At the HSE06 on r2SCAN geometries level, the recoil ejection of H2O from the surface of amorphous InGaZnO₄ bearing OH, reconstructed and then loaded with 5.2 HCl per square nanometre (kick along the outward normal to the group H2O as a whole, which has no covalent bonds to the surface and whose O lies 1.08 Å below the highest atom, 1.16 nm² cell at 0 K) (remark: not checked against measurements; a learned potential made the glass) shows a frozen-fragment dissociation energy for loss of neutral H₂O of 1.08 eV.
At the ωB97M-V/SMD//B3LYP-D4 level, OH⁻-induced rupture of the Si–Si bond in the model SiGe cluster SiF₃-Si(SiH₃)(GeH₃)₂ in water (3 further explicit waters, etchant at 1 mol/L, associative path) (remark: this method missed its lab check) shows an electronic energy of the product complex relative to the isolated reactants of -242.7 kJ/mol.